Calculated properties

Q: What does DFT-r2SCAN give for a bismuth atom occupying a niobium lattice site in Sc₃NbO (R3̄m) (1 in 7)?
A: The lattice parameter a is 6.284 Å, the cell parameter along the c axis is 7.708 Å, the avg. dopant–NN distance (12 neighbors) is 3.224 Å and the relative variation of the volume per atom is 1.378 %.

Q: What does v2-sregTM give for Tb₂Ni₂Sn (P4/mbm)?
A: The net magnetic moment μ is 2.43 μ_B/atom.

Task: estimate the N12 result for a neutral cadmium-on-aluminum antisite defect (site 1 of 2) in CdAl₂S₃Se (P1) (35-atom cell, from the pure elements) (remark: doubtful: it includes the strain energy of another functional's geometry).
Answer: E_form 2.56 eV

Task: estimate the DFT-HSE06 result for low cristobalite (SiO₂).
Answer: calculated width of the largest electronic gap close to EF 7.401 eV and calculated energy separation between the highest filled and lowest empty states 7.401 eV
Measurements on SiO2 (phase not stated) find a band gap of 9.0 eV (indirect).

Q: What does BEEF-vdW give for a neutral aluminum-on-yttrium antisite defect (next to 1 Al and 7 Zn) in Y₆Zn₅Al (Cmmm) (36-atom cell)?
A: The density of states within about 0.4 eV of the Fermi energy is 0.786 states/eV per atom.

Task: estimate the DFT-PBEsol result for an oxygen atom occupying a hydrogen lattice site (12-fold site) in Ba₂H₃Br (P3̄m1) (3.7% O) (remark: doubtful).
Answer: net μ_spin per cell 0.500 Bohr magnetons and largest local magnetic moment (spin contribution) 0.047 Bohr magnetons

Q: What does HSE12 give for the (11-20) surface of Ag4CuIn (P3m1) (4.4 Å film) (remark: doubtful)?
A: The WF is 4.36 eV.

Task: estimate the HSE06+D3 result for Cd2I3Br (Pm).
Answer: average distance between Br and its 3 nearest neighbours 2.848 Å and average distance between I and its 3 nearest neighbours 2.984 Å

Q: What does PET-OMat-S (machine-learned potential) give for CaYAgAl (F4̄3m)?
A: The longitudinal sound velocity vl (polycrystalline) is 4.377 km/s, the transverse wave speed cT in a polycrystalline solid is 2.379 km/s and the ΘD (elastic) is 270.9 K.

Task: estimate the DFT-r2SCAN result for a neutral Pd vacancy in La2Pd6BSn (C2/m) (30-atom cell).
Answer: density of states within about 0.4 eV of the Fermi energy 0.474 states/eV per atom

Task: estimate the MACE-MPA-0 (machine-learned potential) result for Ce₂Co₃IrB₄C₂ (C222).
Answer: transverse wave speed cT in a polycrystalline solid 2.866 km/s and ΘD (elastic) 425.9 K

Q: What does DFT-r2SCAN give for Mg₄BiSbP₂O₁₂ (Amm2)?
A: The mixing energy relative to Mg₂BiPO₆ and Mg₂SbPO₆ in the Cmcm structure is -2.077 meV/atom.